Computed values

With r2SCAN+U shifted to the HSE06 gap, we obtain for MnMgB₂O₅ in P1̄, triclinic a refractive index at 589 nm in a direction 34° from the a axis of 1.66, a refractive index at 589 nm in a direction 39° from the b axis of 1.72 and a RI at 589 nm (43° from the c axis) of 1.74.
Calculations on AgZn3Ga in Cmcm with r2SCAN yield a lightness (L*) of 90, a color coordinate a* of -1, a color parameter b* of -3 and a C*ab of 3.
Calculations on Au6GaAl in I4/mmm with r2SCAN yield an avg. Im ε_inter for λ from 800 to 2500 nm of 30.
With r2SCAN+U, we obtain for V2O3F in C2 a V–O nearest-neighbor distance of 1.75 Å and a V–F nearest-neighbor distance of 2.01 Å.
With r2SCAN+rVV10 shifted to the HSE06 gap, we obtain for PbCaI₄ in C2/m, monoclinic a direct optical absorption onset E_onset at 1 μm⁻¹ of 3.66 eV, a calculated absorption onset relative to the band gap of 0.24 eV, a direct optical absorption onset E_onset at 10 μm⁻¹ of 4.03 eV, a 589 nm absorption coefficient due to k-conserving transitions of 0.00 per μm and an ideal solar cell efficiency η (thickness L = 0.5 μm, direct absorption) of 0.8 %.
With r2SCAN, we obtain for Zn₂LiKO₃ in P4₂/mnm, tetragonal a formation energy of -1.70 eV atom⁻¹.
Calculations on Ga₃Ni₁₂Nb in P4/mmm, tetragonal with r2SCAN yield a Fermi-level DOS projected onto Nb 4d orbitals (per eV per Nb atom) of 0.22, a Fermi-level DOS projected onto Ni 3d orbitals (per eV per Ni atom) of 0.57, a Fermi-level DOS projected onto Ga 4s orbitals (per eV per Ga atom) of 0.054 and a Fermi-level DOS projected onto Ga 4p orbitals (per eV per Ga atom) of 0.097.
With r2SCAN, we obtain for Pd₅Sb₂Se₂ in C2/m, monoclinic a Se 4p orbital occupancy per atom of 4.4 and a band center ε_4p − EF of occupied Se states of -3.87 eV.
With r2SCAN, we obtain for InAu₂Ba in R3̄m, rhombohedral a g(EF) of 0.49 per eV per atom.
Calculations on Al₁₂Bi₂Ba₆O₂₇ in R3, rhombohedral with r2SCAN shifted to the HSE06 gap yield a direct optical absorption onset E_onset at 1 μm⁻¹ of 5.15 eV, a calculated absorption onset relative to the band gap of 0.43 eV, a direct optical absorption onset E_onset at 10 μm⁻¹ of 5.31 eV, a 589 nm absorption coefficient due to k-conserving transitions of 0.00 per μm and an ideal solar cell efficiency η (thickness L = 0.5 μm, direct absorption) of 0.0 %.
Calculations on Y₄SbAsS₂ in P2/m, monoclinic with r2SCAN yield a ρλ figure of merit along the worst transport axis of 23.2 ×10⁻¹⁶ Ω m².
With r2SCAN+rVV10, we obtain for Cs3KHg2Cl8 in P-3m1 a mean Bader effective charge QB of Cs of 0.89 e, a mean Bader effective charge QB of K of 0.83 e, a mean Bader effective charge QB of Hg of 0.88 e and a mean Bader effective charge QB of Cl of -0.66 e.